Simulation summary

According to HSE06, a defect pair of tin at the hafnium position and tungsten at the hafnium position in monoclinic HfO₂ (P2₁/c, #14) (charge +1, spin 1/2, about C1 symmetry, nucleus: Hf with 7 O at 2.03 to 2.23 Å, 3.43 Å from the atom with the most spin) (remark: hardly checked against measurements for such a metal; the isotropic part lacks core polarization) has a smallest-magnitude principal value of the ¹⁷⁷Hf hyperfine tensor of 24.7 MHz, a ¹⁷⁷Hf A-tensor eigenvalue of intermediate magnitude of 25.4 MHz and a ¹⁷⁷Hf principal hyperfine coupling constant (largest in magnitude) of 28.0 MHz.